According to DFT (r2SCAN), A15 wolfram(111) (W-terminated, with 3 W beneath and, on the other side, terminated by 3 W, with W beneath) has an averaged surface energy E_surf of 3.95 J m-2 and an average isotropic surface stress (positive = tensile) of 3.6 N/m. Measurements on W (Im-3m) find a mean surface energy of 2.8 J/m² (solid-vapor surface). According to DFT (r2SCAN), Heusler Pd2MnGe(111) in Fm-3m (Pd-terminated, with Ge beneath and, on the other side, Mn-terminated, with Pd beneath) has an averaged surface energy E_surf of 1.26 J m-2 and an average isotropic surface stress (positive = tensile) of 2.4 N/m. According to DFT (r2SCAN), CaCuF4(101) in I4/mcm (F-terminated, with Cu beneath and, on the other side, F-terminated, with Ca beneath) has an averaged surface energy E_surf of 0.72 J m-2, a bulk CBM minus lowest unoccupied surface-state energy of 0.29 eV and an average isotropic surface stress (positive = tensile) of 0.1 N/m. According to DFT (r2SCAN), CsK2(0001) in P6_3/mmc (K-terminated, with Cs beneath and, on the other side, Cs-terminated, with 3 K beneath) has an averaged surface energy E_surf of 0.12 J m-2 and an average isotropic surface stress (positive = tensile) of 0.0 N/m. At the DFT (r2SCAN) level, the (111) surface of GaMo4Te4Se4 in F-43m (ending in Mo over 3 Se and, on the other side, ending in Ga over Se) shows an averaged surface energy E_surf of 0.61 J m-2 and an average isotropic surface stress (positive = tensile) of 0.2 N/m. According to r2SCAN+rVV10, ordered Mg0.5Cd0.5Te(001) in Amm2 (terminated by half a layer of Mg, with 2 Te beneath and, on the other side, terminated by half a layer of Mg, with Te beneath) has an averaged surface energy E_surf of 0.41 J m-2 and an average isotropic surface stress (positive = tensile) of 0.0 N/m. At the DFT (r2SCAN) level, Sr3Ir4In4(110) in I-43m (In-terminated, with 2 Sr beneath and, on the other side, Ir-terminated, with SrIr2In2 beneath) shows an averaged surface energy E_surf of 1.08 J m-2 and an average isotropic surface stress (positive = tensile) of 1.0 N/m. According to DFT (r2SCAN), V9S8(010) in P1 (terminated by 2 S, with V beneath) has an averaged surface energy E_surf of 0.45 J m-2 and an average isotropic surface stress (positive = tensile) of 0.1 N/m. According to DFT (r2SCAN), ScV2Al20(111) in Fd-3m (Sc-terminated, with 3 Al beneath and, on the other side, terminated by 3 Al, with 3 Al and 6 Al beneath) has an averaged surface energy E_surf of 1.03 J m-2 and an average isotropic surface stress (positive = tensile) of 2.5 N/m. According to DFT (r2SCAN), the (011) surface of MnRhAs2 in Pmc21 (ending in As over MnRhAs) has an averaged surface energy E_surf of 0.82 J m-2 and an average isotropic surface stress (positive = tensile) of 2.3 N/m. At the DFT (r2SCAN) level, La4Au3Ge(001) in Pmm2 (La-terminated, with Ge beneath and, on the other side, La-terminated, with Au beneath) shows an averaged surface energy E_surf of 0.73 J m-2 and an average isotropic surface stress (positive = tensile) of 1.3 N/m. According to DFT (r2SCAN), CuPt2S4(10-1) in P2/m (Cu-terminated, with 2 S beneath and, on the other side, S-terminated, with Pt2S2 beneath) has an averaged surface energy E_surf of 0.78 J m-2 and an average isotropic surface stress (positive = tensile) of -0.6 N/m. At the DFT (r2SCAN) level, Ni3Cu(20-1) in C2/m (Cu-terminated, with Ni beneath and, on the other side, Ni-terminated, with Ni and Ni beneath) shows an averaged surface energy E_surf of 2.23 J m-2 and an average isotropic surface stress (positive = tensile) of 2.3 N/m. At the DFT (r2SCAN) level, Ca2PdZn2(101) in Immm (terminated by 2 Zn, with Ca beneath and, on the other side, Ca-terminated, with Pd beneath) shows an averaged surface energy E_surf of 1.00 J m-2 and an average isotropic surface stress (positive = tensile) of 0.2 N/m. At the DFT (r2SCAN) level, Sr2MgRhO6(110) in I4/m (Sr2O2-terminated, with O beneath and, on the other side, O-terminated, with MgRhO2 beneath) shows an averaged surface energy E_surf of 1.22 J m-2, an energy of occupied surface states above the valence band maximum of 0.30 eV and an average isotropic surface stress (positive = tensile) of 1.6 N/m. At the DFT (r2SCAN) level, Nb6RhPd(110) in Pm-3 (terminated by half a layer of Nb, with RhPd beneath and, on the other side, terminated by half a layer of Nb, with 2 Nb and 2 Nb beneath) shows an averaged surface energy E_surf of 2.71 J m-2 and an average isotropic surface stress (positive = tensile) of 2.2 N/m. According to DFT (r2SCAN), GdAuSn(10-12) in P6_3mc (Au-terminated, with Sn beneath and, on the other side, Sn-terminated, with Gd2Au beneath) has an averaged surface energy E_surf of 1.07 J m-2 and an average isotropic surface stress (positive = tensile) of 1.1 N/m. At the r2SCAN+rVV10 level, the (10-10) surface of TlBi2 in P6/mmm (ending in Tl over Bi and, on the other side, ending in Bi over Bi) shows an averaged surface energy E_surf of 0.47 J m-2 and an average isotropic surface stress (positive = tensile) of 0.0 N/m. According to r2SCAN+rVV10, Mo3Te2Se2S2(0001) in P3m1 (S-terminated, with Mo, S and Te beneath and, on the other side, Se-terminated, with Mo, Se and Te beneath) has an averaged surface energy E_surf of 0.19 J m-2, an E_cleav of 23.7 meV/Å² and an average isotropic surface stress (positive = tensile) of 0.0 N/m. At the DFT (r2SCAN) level, Ti5AlSb2(110) in I4/mcm (terminated by 2 Ti, with Sb beneath and, on the other side, Ti2Sb2-terminated, with 2 Ti beneath) shows an averaged surface energy E_surf of 1.70 J m-2 and an average isotropic surface stress (positive = tensile) of 2.0 N/m. At the DFT (r2SCAN) level, lanthanum nickel dicarbide(100) in Amm2 (NiC2-terminated, with La beneath and, on the other side, La-terminated, with NiC2 beneath) shows an averaged surface energy E_surf of 1.59 J m-2 and an average isotropic surface stress (positive = tensile) of 0.8 N/m. At the DFT (r2SCAN) level, the (10-11) surface of Mn2TiV3(PO4)6 in R3 (ending in V over O and O and, on the other side, ending in O over O and PO) shows an averaged surface energy E_surf of 1.27 J m-2 and an average isotropic surface stress (positive = tensile) of 0.2 N/m. According to DFT (r2SCAN), YCoGa5(001) in P4/mmm (terminated by 2 Ga, with Co beneath and, on the other side, YGa-terminated, with 2 Ga beneath) has an averaged surface energy E_surf of 1.13 J m-2 and an average isotropic surface stress (positive = tensile) of 1.9 N/m. According to DFT (r2SCAN), the (001) surface of Fe5SiB2 in I4/mcm (ending in Si over 2 Fe and, on the other side, ending in 2 Fe over FeB2) has an averaged surface energy E_surf of 2.40 J m-2 and an average isotropic surface stress (positive = tensile) of 2.2 N/m. At the DFT (r2SCAN) level, Y2Co7(0001) in R-3m (Co-terminated, with Y beneath and, on the other side, Y-terminated, with 3 Co beneath) shows an averaged surface energy E_surf of 1.66 J m-2 and an average isotropic surface stress (positive = tensile) of 2.9 N/m. At the r2SCAN+rVV10 level, SrC18(0001) in P-62m (terminated by 6 C, with Sr beneath and, on the other side, terminated by 6 C, with 6 C and Sr beneath) shows an averaged surface energy E_surf of 0.22 J m-2, an E_cleav of 27.3 meV/Å² and an average isotropic surface stress (positive = tensile) of 0.0 N/m. At the DFT (r2SCAN) level, TmMn12(100) in I-4m2 (Mn-terminated, with Mn and 4 Mn beneath and, on the other side, TmMn4-terminated, with Mn beneath) shows an averaged surface energy E_surf of 1.74 J m-2 and an average isotropic surface stress (positive = tensile) of 0.0 N/m. At the r2SCAN+rVV10 level, Sn5Te6(10-11) in R-3m (Te-terminated, with Sn, Te and Sn beneath and, on the other side, Te-terminated, with Sn, Te, Te, Sn, Te and Sn beneath) shows an averaged surface energy E_surf of 0.48 J m-2 and an average isotropic surface stress (positive = tensile) of 0.6 N/m. At the DFT (r2SCAN) level, Zn2SnGeN4(110) in I-4 (ZnGeN2-terminated, with N beneath and, on the other side, N-terminated, with ZnSn beneath) shows an averaged surface energy E_surf of 1.79 J m-2, an energy of occupied surface states above the valence band maximum of 0.22 eV and an average isotropic surface stress (positive = tensile) of -0.2 N/m. At the DFT (r2SCAN) level, La2Pd4P3(101) in I-4m2 (La-terminated, with Pd, La and P beneath and, on the other side, Pd-terminated, with P, Pd, P, Pd and P beneath) shows an averaged surface energy E_surf of 1.37 J m-2 and an average isotropic surface stress (positive = tensile) of 1.3 N/m. At the DFT (r2SCAN) level, the (11-20) surface of La3PdAl3Ge2 in P-62m (ending in half a plane of Al over Al and, on the other side, ending in half a plane of Al over PdGe2) shows an averaged surface energy E_surf of 1.00 J m-2 and an average isotropic surface stress (positive = tensile) of 0.5 N/m. At the DFT (r2SCAN) level, the (100) surface of Sr3Al2Ge4 in C2/m (ending in Sr over SrGe and, on the other side, ending in SrGe over AlGe) shows an averaged surface energy E_surf of 0.80 J m-2 and an average isotropic surface stress (positive = tensile) of 0.4 N/m.